Simulation summary

## TaSn2S6 (R-3)
rMGGAC results
electronic density of states near the Fermi level (within about 0.2 eV): 0.233 states/eV per atom

## Ta7Ni (I4/mmm), on the lattice of V7Ni
WC results
electronic density of states near the Fermi level (within about 0.2 eV): 0.591 states/eV per atom

## W2Ru5Cu (Amm2)
PBEsol results
electronic density of states near the Fermi level (within about 0.2 eV): 0.793 states/eV per atom
isotropic shear modulus μ (Hill approximation): 155.3 GPa
VRH-averaged elastic modulus E: 401.2 GPa
νH: 0.291
polycrystalline longitudinal sound velocity: 6.087 km s⁻¹
shear sound speed (polycrystalline): 3.302 km s⁻¹

## Hf2CSb (P63/mmc)
PBEsol results
electronic density of states near the Fermi level (within about 0.2 eV): 0.454 states/eV per atom

## Pb2In2S3Po2 (P-3m1), +2.4% biaxial strain in the (0001) plane
optB88-vdW results
electronic density of states near the Fermi level (within about 0.2 eV): 0.060 states/eV per atom

## La2PdHgSb2O2 (P-4m2)
PBEsol results
electronic density of states near the Fermi level (within about 0.2 eV): 0.323 states/eV per atom

## CoPdTi2 (Pm)
rMS-RPBEl results
electronic density of states near the Fermi level (within about 0.2 eV): 0.791 states/eV per atom
Fermi velocity averaged over the Fermi surface: 2.525 10⁵ m/s

## YAgCd (C2/m)
PBEsol results
electronic density of states near the Fermi level (within about 0.2 eV): 0.617 states/eV per atom

## CeNiMg (P-62m)
PBEsol results
electronic density of states near the Fermi level (within about 0.2 eV): 1.829 states/eV per atom

## Zr3CuN (Cmcm)
vdW-DF-C09 results
electronic density of states near the Fermi level (within about 0.2 eV): 0.682 states/eV per atom

## GaIn3N2Sb2 (Pm), +2.4% uniaxial strain along [001], other dimensions held
r²SCAN results
remark: doubtful: the average over energy may be far from the value at the Fermi level itself, and can even change the other way
electronic density of states near the Fermi level (within about 0.2 eV): 0.314 states/eV per atom

## GaSnBi (I4mm), +0.5% biaxial strain in the (100) plane
SCAN results
electronic density of states near the Fermi level (within about 0.2 eV): 0.486 states/eV per atom
Fermi velocity averaged over the Fermi surface: 11.27 10⁵ m/s

## RuPdSi4 (R-3m)
HSE06 results
electronic density of states near the Fermi level (within about 0.2 eV): 0.298 states/eV per atom

## HfTiCu (P4/nmm), -0.75% biaxial strain in the (110) plane
PBEsol results
electronic density of states near the Fermi level (within about 0.2 eV): 0.618 states/eV per atom
strain energy Es: 1.210 meV/atom
average in-plane stress (tensile positive): -1.483 GPa

## Ge3Si4C3 (R3m), at 6 GPa
PBEsol results
electronic density of states near the Fermi level (within about 0.2 eV): 0.193 states/eV per atom

## Ni3Co4Pt3 (P3m1)
PBEsol results
electronic density of states near the Fermi level (within about 0.2 eV): 1.163 states/eV per atom
spin polarization near the Fermi level: -69.57 %
largest atomic spin magnetic moment: 1.899 μB

## Ti3PtSi4 (Pm)
WC results
electronic density of states near the Fermi level (within about 0.2 eV): 0.625 states/eV per atom

## MnCu4Al5 (P4/mmm), -0.75% biaxial strain in the (100) plane
r²SCAN results
remark: doubtful
electronic density of states near the Fermi level (within about 0.2 eV): 0.272 states/eV per atom

## Co2O3 (Cmcm)
LDA results
remark: not the ground state
electronic density of states near the Fermi level (within about 0.2 eV): 1.156 states/eV per atom
spin polarization near the Fermi level: -34.53 %
largest atomic spin magnetic moment: 2.452 μB

## alpha-Ta2C (P-3m1), +1.5% biaxial strain in the (11-20) plane
TASK results
electronic density of states near the Fermi level (within about 0.2 eV): 0.218 states/eV per atom

## TaAu (P4/mmm)
WC results
electronic density of states near the Fermi level (within about 0.2 eV): 0.707 states/eV per atom
Fermi velocity averaged over the Fermi surface: 6.053 10⁵ m/s

## Ca3YPt4 (I4/mmm), +1.5% uniaxial strain along [001]
PBEsol results
electronic density of states near the Fermi level (within about 0.2 eV): 0.313 states/eV per atom
strain energy Es: 1.270 meV/atom
uniaxial stress (tension positive): 1.306 GPa

## RbCuScF6 (P312)
PBEsol results
remark: doubtful: the average over energy may be far from the value at the Fermi level itself, and can even change the other way
electronic density of states near the Fermi level (within about 0.2 eV): 0.614 states/eV per atom

## CoPdGeSi3 (R3m), on the lattice of CoNiGeSi3
LDA results
electronic density of states near the Fermi level (within about 0.2 eV): 0.156 states/eV per atom

## Hf3B2 (P4/mbm)
PBEsol results
electronic density of states near the Fermi level (within about 0.2 eV): 0.885 states/eV per atom

## CaAg2PbSSe3 (P1)
PBEsol results
electronic density of states near the Fermi level (within about 0.2 eV): 0.480 states/eV per atom

## CaPtN (P42/mmc), on the lattice of BaPtN
LAK results
electronic density of states near the Fermi level (within about 0.2 eV): 0.321 states/eV per atom

## AuCu3-type YPt3
r²SCAN results
electronic density of states near the Fermi level (within about 0.2 eV): 0.703 states/eV per atom
Fermi velocity averaged over the Fermi surface: 4.198 10⁵ m/s

## W5Ni (Cmmm)
PBEsol results
electronic density of states near the Fermi level (within about 0.2 eV): 0.709 states/eV per atom
isotropic shear modulus μ (Hill approximation): 104.7 GPa
VRH-averaged elastic modulus E: 281.6 GPa
νH: 0.345
polycrystalline longitudinal sound velocity: 4.940 km s⁻¹
shear sound speed (polycrystalline): 2.401 km s⁻¹

## Rb2Cu6SnGe (R3m)
PBEsol results
electronic density of states near the Fermi level (within about 0.2 eV): 0.305 states/eV per atom

## PtNi6Au (P4/mmm)
MS1 results
electronic density of states near the Fermi level (within about 0.2 eV): 1.087 states/eV per atom
spin polarization near the Fermi level: -69.12 %
largest atomic spin magnetic moment: 0.878 μB

## NbMo (Pm-3m), -3% uniaxial strain along [110]
PBEsol results
electronic density of states near the Fermi level (within about 0.2 eV): 0.574 states/eV per atom
Fermi velocity averaged over the Fermi surface: 8.441 10⁵ m/s
strain energy Es: 10.85 meV/atom
uniaxial stress (tension positive): -6.669 GPa